crystal; symmetry; theory; mean electronic relative permittivity; long-wavelength refractive index (mean over directions); birefringence (extraordinary less ordinary index)
Br1 O3 Tl1; R3m; GGA-PBEsol; 4.027; 2.007; -0.193